Simulation summary

## amorphous In-Ga-Zn oxide (In:Ga:Zn = 1:1:2), O atom (bonded to 1 In, 1 Ga and 1 Zn; 2.62 Å from the defect) at interstitial H (charge +1; as a hydroxyl; nearest metals In at 2.5 Å, Zn at 2.5 Å, Zn at 2.5 Å, Ga at 2.9 Å and In at 3.2 Å)
r2SCAN results
remark: such values missed their lab check; a learned potential made the glass
¹⁷O NMR quadrupolar coupling parameter C_Q: 5.84 MHz
quadrupolar asymmetry parameter η$_{Q}$: 0.14

## amorphous InGaZnO$_{4}$ cooled from the melt at 3 K/ps, O atom (bonded to 1 In, 2 Ga and 1 Zn at 1.90 to 2.36 Å), quenched sample no. 5, free of defects
r2SCAN with semicore states results
remark: such values missed their lab check; a learned potential made the glass
¹⁷O NMR quadrupolar coupling parameter C_Q: 4.79 MHz

## amorphous In-Zn-O with In:Zn = 1:5, O atom (bonded to 4 Zn; 2.74 Å from the defect) at an O vacancy (charge 0; the missing O was bonded to 1 In and 4 Zn; nearest metals Zn at 1.7 Å, Zn at 1.7 Å, In at 2.3 Å, Zn at 2.3 Å and Zn at 2.4 Å)
r2SCAN results
remark: such values missed their lab check; a learned potential made the glass; it may ionize in a larger cell
¹⁷O NMR quadrupolar coupling parameter C_Q: 1.87 MHz
quadrupolar asymmetry parameter η$_{Q}$: 0.87

## amorphous In-Zn-O with In:Zn = 1:3, O atom (bonded to 2 In and 1 Zn at 1.94 to 2.14 Å), quenched sample no. 4, free of defects
r2SCAN with semicore states results
remark: such values missed their lab check; a learned potential made the glass
¹⁷O NMR quadrupolar coupling parameter C_Q: 3.58 MHz

## a-InGaZnO (In:Ga:Zn = 3:1:2), O atom (bonded to 3 In; 3.76 Å from the defect) at interstitial H (charge -1; as a hydroxyl; nearest metals Ga at 2.4 Å, In at 2.6 Å, In at 2.7 Å, Zn at 3.3 Å and In at 3.6 Å)
HSE06 on r2SCAN geometries results
remark: such values missed their lab check; a learned potential made the glass; it may ionize in a larger cell; metals trap two of the electrons, and in HSE06 such forms are almost never as stable as charge +1
¹⁷O NMR quadrupolar coupling parameter C_Q: 6.09 MHz

## a-InGaZnO (In:Ga:Zn = 2:1:1), O atom (bonded to 2 Ga and 1 Zn; 2.68 Å from the defect) at interstitial H (charge +1; as a hydroxyl; nearest metals Ga at 2.4 Å, In at 2.5 Å, Zn at 2.6 Å, In at 2.6 Å and Zn at 3.0 Å)
HSE06 on r2SCAN geometries results
remark: such values missed their lab check; a learned potential made the glass; the sign means little, as η is near 1
¹⁷O NMR quadrupolar coupling parameter C_Q: -4.89 MHz

## amorphous In-Ga-O with In:Ga = 1:1, O atom (bonded to 1 In and 2 Ga; 3.48 Å from the defect) at an O vacancy (charge 0; the missing O was bonded to 1 In and 2 Ga; nearest metals Ga at 1.6 Å, In at 2.2 Å, Ga at 3.1 Å, Ga at 3.7 Å and In at 3.8 Å)
LAK on r2SCAN geometries results
remark: such values missed their lab check; a learned potential made the glass; the sign means little, as η is near 1
¹⁷O NMR quadrupolar coupling parameter C_Q: -3.16 MHz

## amorphous In-Ga-O with In:Ga = 3:1, O atom (bonded to 4 In; 3.21 Å from the defect) at interstitial H (charge +1; as a hydroxyl; nearest metals In at 2.6 Å, In at 2.7 Å, In at 2.8 Å, Ga at 2.9 Å and In at 3.5 Å)
HSE06 on r2SCAN geometries results
remark: such values missed their lab check; a learned potential made the glass
¹⁷O NMR quadrupolar coupling parameter C_Q: -3.24 MHz